Simulation summary

Q: What does HSE06 ΔSCF on r2SCAN+rVV10 geometries give for a surface Hf atom (bonded to 4 F and 4 O; 2.2 Å below the adsorbate-free surface's top heavy atom; one of 2 alike) beside intact adsorbed acetone on fluorinated monoclinic HfO$_{2}$($\bar{1}$11) surface (18.3 F/nm²) (at a coverage of 0.76/nm²) (remark: its lab check passed, but had no case like this; the surface is metastable, as it has a lower form; its calibration, in a metal, may not carry over; a bond of the surface opens; less sure for a transition metal in a compound)?
A: The E$_{B}$(Hf 4f7/2) (adsorbate-free surface E$_{vac}$ = 0, calibrated to one experimental line) is 24.83 eV.